With PBEsol, we obtain for a Cr_Al center in L10 MnAl (1 of 16 replaced) (remark: doubtful) a mean density of states in a window of roughly ±0.4 eV centred on EF of 0.638 states/eV per atom, a DOS spin polarization near EF of -40.91 %, a net spin magnetic moment per cell of 33.47 μB and a maximum local spin moment of 2.243 μB.

With r2SCAN, we obtain for a V_N^{0} center (site 1 of 4) in C1 N4 Nb1 Ti4 [No. 160] (supercell of 40 atoms) a mean density of states in a window of roughly ±0.4 eV centred on EF of 0.369 states/eV per atom.

With r2SCAN, we obtain for Hf1 Ru3 Sc2 [No. 123] a mean density of states in a window of roughly ±0.4 eV centred on EF of 0.650 states/eV per atom.

With r2SCAN, we obtain for an In_i^{0} center in Ag9 Bi1 In2 [No. 123] (supercell of 24 atoms) a mean density of states in a window of roughly ±0.4 eV centred on EF of 0.265 states/eV per atom.

Calculations on a neutral P-on-Cu antisite in LaCu4P3 [P4/mmm] (32-atom cell) with HISS yield a mean density of states in a window of roughly ±0.4 eV centred on EF of 0.211 states/eV per atom.

With HISS, we obtain for a neutral B interstitial in Ir7In [Fm-3m] (32-atom cell) a mean density of states in a window of roughly ±0.4 eV centred on EF of 0.502 states/eV per atom.

Calculations on Fe5SbAs3 [Imm2] with HSE06 yield a mean density of states in a window of roughly ±0.4 eV centred on EF of 0.306 states/eV per atom, a DOS spin polarization near EF of -2.32 % and a maximum local spin moment of 3.050 μB.

With GAM, we obtain for a S_O center (next to 2 Ir and 1 Mg) in Ir1 Mg1 O4 [No. 30] (1 of 16 replaced) a mean density of states in a window of roughly ±0.4 eV centred on EF of 0.675 states/eV per atom.

With r2SCAN, we obtain for a Sc_i^{0} center in C1 La1 Sc1 [No. 59] (supercell of 36 atoms) a mean density of states in a window of roughly ±0.4 eV centred on EF of 0.745 states/eV per atom.

Calculations on a C_i^{0} center in Ge1 Ir1 Ti1 [No. 62] (supercell of 24 atoms) with PBEsol yield a mean density of states in a window of roughly ±0.4 eV centred on EF of 0.607 states/eV per atom.

Calculations on Al1 Cu3 Pt1 [No. 160] with PBEsol yield a mean density of states in a window of roughly ±0.4 eV centred on EF of 0.392 states/eV per atom.

With HSE06, we obtain for a K_Sr center in Ba1 Pt1 Sr1 Zn1 [No. 160] (1 of 7 replaced) a mean density of states in a window of roughly ±0.4 eV centred on EF of 0.557 states/eV per atom.